First-principles data

With r²SCAN+rVV10, we obtain for In2Se4Te (I4/m) (at 600 K) a third-order force as a percentage of the second-order force for classical thermal displacements of 26, a percent of heat-carrying phonon scattering due to four-phonon processes of 18 and a coherence contribution to lattice thermal conductivity in percent of 7. Calculations on BaSb (barium antimonide) (P-6m2) (at 300 K) with r²SCAN+rVV10 yield a third-order force as a percentage of the second-order force for classical thermal displacements of 23, a percent of heat-carrying phonon scattering due to four-phonon processes of 7 and a coherence contribution to lattice thermal conductivity in percent of 3. With r²SCAN+rVV10, we obtain for Ca6Te5 (calcium telluride) (C2/m) (at 300 K) a third-order force as a percentage of the second-order force for classical thermal displacements of 21 and a percent of heat-carrying phonon scattering due to four-phonon processes of 9. Calculations on chalcopyrite ZnGeP2 (I-42d) (at 300 K) with DFT (r2SCAN) yield a third-order force as a percentage of the second-order force for classical thermal displacements of 16, a percent of heat-carrying phonon scattering due to four-phonon processes of 9 and a coherence contribution to lattice thermal conductivity in percent of 1. Calculations on AlMoO4 (aluminum molybdenum oxide) (Cmmm) (at 300 K) with r²SCAN+U yield a third-order force as a percentage of the second-order force for classical thermal displacements of 13, a percent of heat-carrying phonon scattering due to four-phonon processes of 5 and a coherence contribution to lattice thermal conductivity in percent of 2. With DFT (r2SCAN), we obtain for Ba2ZnRhO6 (Fm-3m) (at 600 K) a third-order force as a percentage of the second-order force for classical thermal displacements of 28, a percent of heat-carrying phonon scattering due to four-phonon processes of 20 and a coherence contribution to lattice thermal conductivity in percent of 23. Calculations on YZrO3 (yttrium zirconium oxide) (C2) (at 300 K) with DFT (r2SCAN) yield a third-order force as a percentage of the second-order force for classical thermal displacements of 15, a percent of heat-carrying phonon scattering due to four-phonon processes of 13 and a coherence contribution to lattice thermal conductivity in percent of 29. With r²SCAN+U, we obtain for Ba2Cu2NiF12 (P-1) (at 300 K) a third-order force as a percentage of the second-order force for classical thermal displacements of 20, a percent of heat-carrying phonon scattering due to four-phonon processes of 10 and a coherence contribution to lattice thermal conductivity in percent of 16. Calculations on Ca2BiAlO6 (calcium bismuth aluminum oxide) (P2_1/c) (at 300 K) with DFT (r2SCAN) yield a third-order force as a percentage of the second-order force for classical thermal displacements of 16, a percent of heat-carrying phonon scattering due to four-phonon processes of 8 and a coherence contribution to lattice thermal conductivity in percent of 11. With DFT (r2SCAN), we obtain for Mg2MoO4(SeO3) (P21) (at 300 K) a third-order force as a percentage of the second-order force for classical thermal displacements of 15, a percent of heat-carrying phonon scattering due to four-phonon processes of 15 and a coherence contribution to lattice thermal conductivity in percent of 20. Calculations on perovskite potassium nickel trifluoride (Pm-3m) (at 300 K) with r²SCAN+U yield a third-order force as a percentage of the second-order force for classical thermal displacements of 24, a percent of heat-carrying phonon scattering due to four-phonon processes of 24 and a coherence contribution to lattice thermal conductivity in percent of 8. With DFT (r2SCAN), we obtain for NaSr3NbO6 (sodium strontium niobium oxide) (R-3c) (at 300 K) a third-order force as a percentage of the second-order force for classical thermal displacements of 17, a percent of heat-carrying phonon scattering due to four-phonon processes of 6 and a coherence contribution to lattice thermal conductivity in percent of 12. With r²SCAN+rVV10, we obtain for ZnIn2TeSe3 (P1) (at 300 K) a third-order force as a percentage of the second-order force for classical thermal displacements of 20, a percent of heat-carrying phonon scattering due to four-phonon processes of 10 and a coherence contribution to lattice thermal conductivity in percent of 1. Calculations on lanthanum diselenide (LaSe2) (P2_1/c) (at 300 K) with r²SCAN+rVV10 yield a third-order force as a percentage of the second-order force for classical thermal displacements of 16, a percent of heat-carrying phonon scattering due to four-phonon processes of 7 and a coherence contribution to lattice thermal conductivity in percent of 6. With r²SCAN+U, we obtain for Mg30MnFeO32 (Pmmm) (at 600 K) a third-order force as a percentage of the second-order force for classical thermal displacements of 17 and a percent of heat-carrying phonon scattering due to four-phonon processes of 8. Calculations on As3Cu2PSi2 (C2) (at 300 K) with DFT (r2SCAN) yield a third-order force as a percentage of the second-order force for classical thermal displacements of 21, a percent of heat-carrying phonon scattering due to four-phonon processes of 10 and a coherence contribution to lattice thermal conductivity in percent of 1. Calculations on Ba3S7Sb2 (C2/c) (at 600 K) with r²SCAN+rVV10 yield a third-order force as a percentage of the second-order force for classical thermal displacements of 29, a percent of heat-carrying phonon scattering due to four-phonon processes of 9 and a coherence contribution to lattice thermal conductivity in percent of 33. With DFT (r2SCAN), we obtain for Hf3N4 (C2/m) (at 600 K) a third-order force as a percentage of the second-order force for classical thermal displacements of 16, a percent of heat-carrying phonon scattering due to four-phonon processes of 10 and a coherence contribution to lattice thermal conductivity in percent of 8. Calculations on InGa2F9 (indium gallium fluoride) (P321) (at 300 K) with DFT (r2SCAN) yield a third-order force as a percentage of the second-order force for classical thermal displacements of 19, a percent of heat-carrying phonon scattering due to four-phonon processes of 11 and a coherence contribution to lattice thermal conductivity in percent of 11. Calculations on Ba2CrN3 (P-1) (at 600 K) with DFT (r2SCAN) yield a third-order force as a percentage of the second-order force for classical thermal displacements of 21, a percent of heat-carrying phonon scattering due to four-phonon processes of 14 and a coherence contribution to lattice thermal conductivity in percent of 15. Calculations on B2Ho2Na2O10Te (P2_1/c) (at 600 K) with DFT (r2SCAN) yield a third-order force as a percentage of the second-order force for classical thermal displacements of 20, a percent of heat-carrying phonon scattering due to four-phonon processes of 15 and a coherence contribution to lattice thermal conductivity in percent of 26. Calculations on As2Rb2Si (Ibam) (at 600 K) with r²SCAN+rVV10 yield a third-order force as a percentage of the second-order force for classical thermal displacements of 30, a percent of heat-carrying phonon scattering due to four-phonon processes of 16 and a coherence contribution to lattice thermal conductivity in percent of 16. Calculations on CdSSeZn (P3m1) (at 300 K) with DFT (r2SCAN) yield a third-order force as a percentage of the second-order force for classical thermal displacements of 23, a percent of heat-carrying phonon scattering due to four-phonon processes of 23 and a coherence contribution to lattice thermal conductivity in percent of 1. Calculations on BK2LiO3 (C2) (at 300 K) with DFT (r2SCAN) yield a third-order force as a percentage of the second-order force for classical thermal displacements of 17, a percent of heat-carrying phonon scattering due to four-phonon processes of 26 and a coherence contribution to lattice thermal conductivity in percent of 43. Calculations on In2MnSSe3 (P1) (at 600 K) with r²SCAN+rVV10 yield a third-order force as a percentage of the second-order force for classical thermal displacements of 29, a percent of heat-carrying phonon scattering due to four-phonon processes of 20 and a coherence contribution to lattice thermal conductivity in percent of 5. With DFT (r2SCAN), we obtain for O7TeThW (P2_1/c) (at 600 K) a third-order force as a percentage of the second-order force for classical thermal displacements of 19, a percent of heat-carrying phonon scattering due to four-phonon processes of 16 and a coherence contribution to lattice thermal conductivity in percent of 48. Calculations on Ca6ZrO8 (calcium zirconium oxide) (Fm-3m) (at 600 K) with DFT (r2SCAN) yield a third-order force as a percentage of the second-order force for classical thermal displacements of 21, a percent of heat-carrying phonon scattering due to four-phonon processes of 8 and a coherence contribution to lattice thermal conductivity in percent of 15. With DFT (r2SCAN), we obtain for CaMn2P2 (calcium manganese phosphide) (P-3m1) (at 300 K) a third-order force as a percentage of the second-order force for classical thermal displacements of 18, a percent of heat-carrying phonon scattering due to four-phonon processes of 4 and a coherence contribution to lattice thermal conductivity in percent of 1. With DFT (r2SCAN), we obtain for SSc2Si (R-3m) (at 600 K) a third-order force as a percentage of the second-order force for classical thermal displacements of 22, a percent of heat-carrying phonon scattering due to four-phonon processes of 16 and a coherence contribution to lattice thermal conductivity in percent of 2. With r²SCAN+U, we obtain for NiO10Ta2Te2 (P-1) (at 300 K) a third-order force as a percentage of the second-order force for classical thermal displacements of 14, a percent of heat-carrying phonon scattering due to four-phonon processes of 6 and a coherence contribution to lattice thermal conductivity in percent of 8. Calculations on Sr2MgP2 (strontium magnesium phosphide) (Cmc2_1) (at 600 K) with r²SCAN+rVV10 yield a third-order force as a percentage of the second-order force for classical thermal displacements of 23, a percent of heat-carrying phonon scattering due to four-phonon processes of 8 and a coherence contribution to lattice thermal conductivity in percent of 10. Calculations on RbLaS2 (R-3m) (at 600 K) with r²SCAN+rVV10 yield a third-order force as a percentage of the second-order force for classical thermal displacements of 29, a percent of heat-carrying phonon scattering due to four-phonon processes of 16 and a coherence contribution to lattice thermal conductivity in percent of 7.